We ran HSE06 hybrid DFT on Ba on Si's site in amorphous Si3N4 (remark: this method missed its lab check in oxides; a learned potential made the glass) and found that its standard deviation over sites of the vertical level above valence band (charge -1 to -2) is 0.94 eV.
When interstitial Co in amorphous HfAl2O5 is calculated with HSE06 hybrid DFT (remark: this method missed its lab check; a learned potential made the glass), the standard deviation over sites of the vertical level above valence band (charge +4 to +3) is 0.48 eV, the standard deviation over sites of the vertical level above valence band (charge +3 to +2) is 0.39 eV, the standard deviation over sites of the vertical level above valence band (charge +2 to +1) is 0.55 eV, the standard deviation over sites of the vertical level above valence band (charge +1 to +2) is 0.53 eV and the standard deviation over sites of the vertical level above valence band (charge 0 to +1) is 0.31 eV.
When a substitutional In impurity at the Ta site (In_{Ta}) in a-O71.43Ta28.57 is calculated with HSE06 hybrid DFT (remark: this method missed its lab check; a learned potential made the glass), the standard deviation over sites of the vertical level above valence band (charge -1 to -2) is 0.14 eV, the standard deviation over sites of the vertical level above valence band (charge -3 to -2) is 0.38 eV and the standard deviation over sites of the vertical level above valence band (charge -4 to -3) is 0.50 eV.
We ran HSE06 hybrid DFT on a B interstitial (B_{i}) in a-O66.67Si16.67Zr16.67 (remark: this method missed its lab check; a learned potential made the glass) and found that its standard deviation over sites of the vertical level above valence band (charge +2 to +3) is 0.84 eV and its standard deviation over sites of the vertical level above valence band (charge +1 to +2) is 0.39 eV.
When a substitutional Au impurity at the Y site (Au_{Y}) in a-O60Y40 is calculated with HSE06 hybrid DFT (remark: this method missed its lab check; a learned potential made the glass), the standard deviation over sites of the vertical level above valence band (charge 0 to -1) is 0.25 eV, the standard deviation over sites of the vertical level above valence band (charge -1 to 0) is 0.36 eV, the standard deviation over sites of the vertical level above valence band (charge -1 to -2) is 0.39 eV and the standard deviation over sites of the vertical level above valence band (charge -2 to -1) is 0.21 eV.
When a substitutional Ti impurity at the Ga site (Ti_{Ga}) in a-Ga40O60 is calculated with HSE06 hybrid DFT (remark: this method missed its lab check; a learned potential made the glass), the standard deviation over sites of the vertical level above valence band (charge 0 to +1) is 0.26 eV.
When a substitutional Gd impurity at the Al site (Gd_{Al}) in a-Al50N50 is calculated with HSE06 hybrid DFT (remark: this method missed its lab check in oxides; a learned potential made the glass; only 3 of 6 sites gave a value), the standard deviation over sites of the vertical level above valence band (charge +1 to 0) is 0.04 eV.
When O vacancy in amorphous GeO2 is calculated with HSE06 hybrid DFT (remark: this method missed its lab check; a learned potential made the glass), the standard deviation over sites of the vertical level above valence band (charge +1 to 0) is 0.58 eV, the standard deviation over sites of the vertical level above valence band (charge -1 to 0) is 0.65 eV and the standard deviation over sites of the vertical level above valence band (charge -2 to -1) is 0.29 eV.
We ran HSE06 hybrid DFT on a substitutional Au impurity at the Al site (Au_{Al}) in a-Al40O60 (remark: this method missed its lab check; a learned potential made the glass; only 3 of 6 sites gave a value; often inside a band) and found that its standard deviation over sites of the vertical level above valence band (charge 0 to +1) is 0.21 eV.
When a Ru interstitial (Ru_{i}) in a-O66.67Zr33.33 is calculated with HSE06 hybrid DFT (remark: this method missed its lab check; a learned potential made the glass), the standard deviation over sites of the vertical level above valence band (charge +4 to +3) is 0.30 eV, the standard deviation over sites of the vertical level above valence band (charge +3 to +4) is 0.08 eV, the standard deviation over sites of the vertical level above valence band (charge +3 to +2) is 0.22 eV, the standard deviation over sites of the vertical level above valence band (charge +2 to +3) is 0.27 eV, the standard deviation over sites of the vertical level above valence band (charge +2 to +1) is 0.27 eV and the standard deviation over sites of the vertical level above valence band (charge +1 to +2) is 0.39 eV.
When a native O interstitial (O_{i}) in a-Al25O62.5Si12.5 is calculated with HSE06 hybrid DFT (remark: this method missed its lab check; a learned potential made the glass; HSE06 spreads holes too much in silica), the standard deviation over sites of the vertical level above valence band (charge +1 to 0) is 0.78 eV and the standard deviation over sites of the vertical level above valence band (charge -1 to -2) is 0.60 eV.
We ran HSE06 hybrid DFT on a substitutional Si impurity at the Hf site (Si_{Hf}) in a-Hf33.33O66.67 (remark: this method missed its lab check; a learned potential made the glass) and found that its standard deviation over sites of the vertical level above valence band (charge +1 to 0) is 0.50 eV and its standard deviation over sites of the vertical level above valence band (charge -2 to -1) is 0.50 eV.
When Fe on Hf's site in amorphous HfSiO4 is calculated with HSE06 hybrid DFT (remark: this method missed its lab check; a learned potential made the glass; only 2 of 6 sites gave a value), the standard deviation over sites of the vertical level above valence band (charge -2 to -3) is 0.11 eV.
When Cr on La's site in amorphous La2O3 is calculated with HSE06 hybrid DFT (remark: this method missed its lab check; a learned potential made the glass), the standard deviation over sites of the vertical level above valence band (charge +3 to +2) is 0.14 eV, the standard deviation over sites of the vertical level above valence band (charge +2 to +1) is 0.16 eV, the standard deviation over sites of the vertical level above valence band (charge +1 to +2) is 0.15 eV, the standard deviation over sites of the vertical level above valence band (charge +1 to 0) is 0.31 eV, the standard deviation over sites of the vertical level above valence band (charge 0 to +1) is 0.19 eV and the standard deviation over sites of the vertical level above valence band (charge 0 to -1) is 0.39 eV.
We ran HSE06 hybrid DFT on an Ag interstitial (Ag_{i}) in a-O66.67Ti33.33 (remark: this method missed its lab check; a learned potential made the glass; often inside a band) and found that its standard deviation over sites of the vertical level above valence band (charge +2 to +3) is 0.15 eV.
When zinc on the gallium site in a-O0.5714In0.1429Ga0.1429Zn0.1429 is calculated with HSE06 hybrid DFT (remark: this method missed its lab check; a learned potential made the glass; only 3 of 6 sites gave a value), the standard deviation over sites of the vertical level above valence band (charge -1 to 0) is 0.04 eV.
We ran HSE06 hybrid DFT on a substitutional In impurity at the Si site (In_{Si}) in a-O66.67Si33.33 (remark: this method missed its lab check; a learned potential made the glass; HSE06 spreads holes too much in silica) and found that its standard deviation over sites of the vertical level above valence band (charge 0 to -1) is 0.31 eV, its standard deviation over sites of the vertical level above valence band (charge -1 to 0) is 0.06 eV and its standard deviation over sites of the vertical level above valence band (charge -2 to -1) is 0.79 eV.
When interstitial C in amorphous LaAlO3 is calculated with HSE06 hybrid DFT (remark: this method missed its lab check; a learned potential made the glass; often inside a band), the standard deviation over sites of the vertical level above valence band (charge +1 to 0) is 0.34 eV and the standard deviation over sites of the vertical level above valence band (charge -1 to -2) is 0.25 eV.
We ran HSE06 hybrid DFT on a substitutional C impurity at the O site (C_{O}) in a-Hf18.18N18.18O45.45Si18.18 (remark: this method missed its lab check in oxides; a learned potential made the glass) and found that its standard deviation over sites of the vertical level above valence band (charge -2 to -1) is 0.25 eV.
We ran HSE06 hybrid DFT on P on O's site in amorphous Zr2Al2O7 (remark: this method missed its lab check; a learned potential made the glass) and found that its standard deviation over sites of the vertical level above valence band (charge 0 to +1) is 0.77 eV, its standard deviation over sites of the vertical level above valence band (charge 0 to -1) is 0.52 eV and its standard deviation over sites of the vertical level above valence band (charge -1 to 0) is 0.28 eV.
We ran HSE06 hybrid DFT on a C interstitial (C_{i}) in a-O60Sc40 (remark: this method missed its lab check; a learned potential made the glass) and found that its standard deviation over sites of the vertical level above valence band (charge +3 to +4) is 0.34 eV, its standard deviation over sites of the vertical level above valence band (charge +3 to +2) is 0.29 eV, its standard deviation over sites of the vertical level above valence band (charge +2 to +1) is 0.12 eV, its standard deviation over sites of the vertical level above valence band (charge +1 to +2) is 0.59 eV, its standard deviation over sites of the vertical level above valence band (charge +1 to 0) is 0.29 eV and its standard deviation over sites of the vertical level above valence band (charge 0 to +1) is 0.34 eV.
When a substitutional Yb impurity at the La site (Yb_{La}) in a-La18.18O63.64Si18.18 is calculated with HSE06 hybrid DFT (remark: this method missed its lab check; a learned potential made the glass; only 2 of 6 sites gave a value), the standard deviation over sites of the vertical level above valence band (charge +1 to 0) is 0.04 eV.
When Te on Al's site in amorphous MgAl2O4 is calculated with HSE06 hybrid DFT (remark: this method missed its lab check; a learned potential made the glass; often inside a band), the standard deviation over sites of the vertical level above valence band (charge +2 to +3) is 0.56 eV, the standard deviation over sites of the vertical level above valence band (charge +1 to +2) is 0.16 eV and the standard deviation over sites of the vertical level above valence band (charge +1 to 0) is 0.23 eV.
We ran HSE06 hybrid DFT on a substitutional Mo impurity at the Te site (Mo_{Te}) in a-O66.67Te33.33 (remark: this method missed its lab check; a learned potential made the glass; only 3 of 6 sites gave a value) and found that its standard deviation over sites of the vertical level above valence band (charge +1 to 0) is 0.39 eV.
We ran HSE06 hybrid DFT on Si on N's site in amorphous Si2N2O (remark: this method missed its lab check in oxides; a learned potential made the glass; only 3 of 6 sites gave a value; often inside a band) and found that its standard deviation over sites of the vertical level above valence band (charge +1 to +2) is 0.27 eV.
We ran HSE06 hybrid DFT on a substitutional Pd impurity at the In site (Pd_{In}) in a-In40O60 (remark: this method missed its lab check; a learned potential made the glass; often inside a band) and found that its standard deviation over sites of the vertical level above valence band (charge 0 to -1) is 0.22 eV.
We ran HSE06 hybrid DFT on holes trapped by the film itself in a-Hf18.18La18.18O63.64 (remark: this method missed its lab check; a learned potential made the glass) and found that its standard deviation over sites of the vertical level above valence band (charge +1 to 0) is 0.18 eV.